DFT results

## Li2ZnSiSe2Te2 in C2, monoclinic
PET-MAD-S 1.6+D3(BJ) (machine-learned potential) results
bulk modulus K: 37 GPa

## tetragonal perovskite PTO, Si incorporated on the Pb sublattice, substitution level 1/8
DFT-PBEsol results
substitution energy: 0.35 eV

## B5As3Sb2 in C2, monoclinic
DFT-PBEsol results
lowest ω_opt(Γ) (< 0 if imaginary): 156.9 cm^-1

## ZrCuSn in P31m, trigonal, neutral Cu antisite on the Sn site (3-fold site), 27-atom cell, μ_i = μ_i(pure element)
DFT (r2SCAN) results
formation energy E_f: 0.95 eV

## rhombohedral perovskite potassium niobate, Rb incorporated on the K sublattice, substitution level 1/7
GAM results
calculated widest band gap in the vicinity of the Fermi level: 2.369 eV
calculated ε(lowest unoccupied) − ε(highest occupied): 2.369 eV

## VPd6Cu2 in C2/m
PBEsol+DMFT results
calculated E_gap: 0.00 eV

## Sc2Co3Ga in P63/mmc, hexagonal, (10-10)-oriented surface, 8.6 Å slab
DFT (r2SCAN) results
net magnetic moment μ: 0.67 Bohr magnetons per atom

## Sb6SSe3Te5 in P1, triclinic, neutral Se vacancy (site 2 of 3), 30-atom cell, μ_i = μ_i(pure element)
optB86b-vdW results
remark: doubtful: it includes the strain energy of another functional's geometry
formation energy E_f: 1.42 eV